| crystal | system | method | remark | result |
|---|---|---|---|---|
| zinc-blende gallium arsenide | zirconium dopant on a gallium site | HSE06 hybrid DFT | spin-orbit coupling matters here, and is left out; less sure for a partly filled d or f shell; this method missed its lab check | (+1/0) level relative to the valence band maximum 1.05 eV; donor ionization energy (+1/0) 0.31 eV |
| CCCCC* fragmentation step giving CCC* + C2* on a CoSi(100) slab with an Co/Si mixed termination | - | r2SCAN+rVV10//rev-vdW-DF2 | not checked against measurements; the slab's lower magnetic state isn't used | ΔE of reaction with adsorbates at infinite separation -0.32 eV |
| Si(111) terminated with one H per outermost Si atom | etch step H(g) → H (on the site's own Si), with the surface's Si-Si (the named bond) parted, which frees SiH2(OH)2 (the first reaction of H• near the Si-Si back bond of (*Si)SiH(OH)2), 1.15 nm^2 surface supercell | HSE06-D3(BJ)//r2SCAN+rVV10 with a ωB97M-V cluster correction | r2SCAN+rVV10 missed its lab check on barriers; another bond may react more easily; semilocal DFT tends to lower or remove radicals' barriers | activation energy from the adsorbed state 0.18 eV; ETS relative to the separated reactants 0.32 eV; Ea,overall (largest rise from any state to a later one) 0.32 eV |
| interstitial C at the asymmetric 40.5° grain boundary (5 -14 3)/(-5 -13 6) (Σ23) in bcc Mo | site ranked 34 of 82 from the most stable by a learned potential, 0.66 solute atoms per nm² | PBEsol + Landauer transport | the same calculation in r2SCAN missed its lab check on pure metals' clean boundaries | segregation-induced change in GB specific resistance 0.057 fΩ m²; resistance-area product 0.949 fΩ m²; mean electron reflectivity seen from the (5 -14 3) grain 54.6 %; mean electron reflectivity seen from the (-5 -13 6) grain 54.1 %; ballistic Landauer conductance per unit area 0.5731 ×10¹⁵ S/m² |
| amorphous oxide of In and Ga in the atomic ratio 1:2 | O atom (bonded to 1 In and 2 Ga; 3.87 Å from the defect) at an O vacancy (charge +2; the missing O was bonded to 1 In and 2 Ga; nearest metals In at 1.9 Å, Ga at 2.0 Å, Ga at 2.1 Å, In at 3.3 Å and In at 3.4 Å) | r2SCAN meta-GGA | not checked against measurements; a learned potential made the glass; includes a lasting rearrangement of the glass; without the cell's charged background, about 0.2 eV higher per unit of positive charge; with the core hole its sign may differ | initial-state chemical shift of the O 1s binding energy from its mean in the defect-free film 0.47 eV; ΔEB(O 1s, initial state) with respect to the same site in the defect-free cell 0.05 eV |
| Al in place of Zn at the 180° domain wall on (10-10) in wurtzite ZnO | the zigzag inversion boundary IDB*, charge +1, one defect per 201 Å² of wall | r2SCAN+rVV10 | - | shortest bond length of Al at its most favorable position at the domain wall 1.78 angstrom; Bader charge of Al at its most stable site at the domain wall 2.56 e; smallest Al bond length, lower-energy domain 1.79 angstrom; Bader partial charge of the aluminum atom in its preferred domain 2.56 e |
| HfO2 (polar orthorhombic Pca2₁) doped with Ba on 3.12% of the cation sublattice and charge-balanced by vacancies on 1.56% of O sites | (111) film, +3% biaxial strain, one Hf31BaO63 SQS | r2SCAN meta-GGA | not checked against measurements | ⟨ε^S⟩, static relative permittivity 27.9; film k value (static, out-of-plane, fixed strain) 25.8; average high-frequency dielectric constant ε∞ 4.63; static k value along the long a-axis at fixed strain 21.0; ε22(0), electronic plus ionic, at fixed strain 29.4; εc at fixed strain (static, polar axis) 33.4 |
| an isolated pair of neutral Be and Ag atoms | lowest electronic state found, head-on collision, by centre-of-mass energy | scalar-relativistic Hartree-Fock | not checked against measurements | r_min(E = 1000 eV) 0.3606 angstrom; r_min(E = 3000 eV) 0.2235 angstrom |